DFT results

With DFT (PBEsol), we obtain for RbBa2TaO5 (#71) (+0.8% biaxial strain in the (010) plane) a calculated direct gap Eg,dir of 3.349 eV.
Calculations on SrCaAuSb (#216) (+1.5% uniaxial strain along [100]) with PET-OMAD-S (machine-learned potential) yield a V/N of 27 Å^3/atom.
With OFR2, we obtain for Pd2AuZn3 (P4/mmm) (at 5 GPa) a V/N of 14 Å^3/atom.
With DFT (LDA), we obtain for GaB4As4Sb (#44) a V/N of 16 Å^3/atom.
With DFT (PBEsol), we obtain for AgGaSnO4 (I-4) (on the lattice of AgScSnO4) (remark: doubtful) a mean clamped-ion dielectric constant of 4.594 and a polarization-averaged long-wavelength refractive index of 2.143.
Calculations on Al4PAs3 (R3m) (+1% biaxial strain in the (0001) plane) with MS-PBEl yield a V/N of 23 Å^3/atom.
Calculations on chalcopyrite silver aluminium selenide (-1% uniaxial strain along [001]) with hybrid DFT (HSE06) yield a frequency of the lowest Γ-point optical mode (negative values denote imaginary frequencies) of 32.67 1/cm.
Calculations on K5AuO2S (P4/mmm) with MACE-MPA-0+D3(BJ) (machine-learned potential) yield a VRH shear modulus G of 10.98 GPa, a Young's modulus (Voigt–Reuss–Hill average) of 29.10 GPa, an elastic modulus C11 of 50.90 GPa, an elastic modulus C12 of 7.89 GPa, an elastic modulus C13 of 15.06 GPa and an elastic modulus C33 of 79.92 GPa.
Calculations on KTlO (#166) with DFT (LDA) yield a frequency of the lowest Γ-point optical mode (negative values denote imaginary frequencies) of 31.71 1/cm.
Calculations on Zn2AsBr (I-42d) with DFT (PBEsol) yield a Debye temperature from elastic constants of 212.7 K.
With DFT (PBEsol), we obtain for ScHfNi (P4/nmm) a bulk elastic modulus of 101 GPa.
Calculations on SrLaAg2Bi2 (#164) with DFT (r2SCAN) yield a V/N of 29 Å^3/atom.